r2SCAN+rVV10 gives a (112)-oriented Tb5Ag2Sb surface (space group I4/mcm) a γ_surf of 1.30 J/m2.
r2SCANh predicts that YHf2ZrN5 (space group Cmcm) has a calculated minimum direct energy gap of 1.39 eV, a density of 8.88 g/cm^3 and an E_hull (compound itself excluded from the hull) of -29 meV per atom.
r2SCAN+U predicts that MgNiMnO4 (space group Imma) has a density of 4.67 g/cm^3.
r2SCAN+rVV10 gives a (001)-oriented TlNbF8 surface (space group P-1) a VBM depth below vacuum (semi-local functional) of 10.41 eV and a CBM depth below vacuum (semi-local functional) of 7.04 eV.
the study of a defect (r2SCAN, along one configuration coordinate) gives a substitutional Rb impurity at the Sr site in SrO3 (space group Aea2) a Huang–Rhys parameter S of the defect center of 13.5 and an acceptor emission bandwidth at RT of 0.79 eV.
HSE06+D3 gives ordered Ge0.1Si0.9 (space group R3m) a total magnetic moment per atom of 0.00 μ_B/atom.
r2SCAN+rVV10 predicts that Ba4PdSe3 (space group Pm-3m) has a density of 5.22 g/cm^3 and a cohesive energy Ec of 4.56 eV/atom.
DFT-r2SCAN predicts that RbNi14Cu7Zn5Te2 (space group P4mm) has an E_f of -0.13 eV/atom.
DFT-r2SCAN gives the (71-1) surface of Ca3Nb4O12F2 (space group C2/c) an ionization potential of 7.02 eV.
DFT-r2SCAN gives Y3TaPd12 (space group P4/mmm) a mean atomic volume of 16.6 A^3/atom.
r2SCAN+U gives CrTiO3 (space group P-1) a mean atomic volume of 10.2 A^3/atom.
r2SCAN+rVV10 predicts that CuAu-I In0.5Al0.5As has a compression modulus of 69 GPa.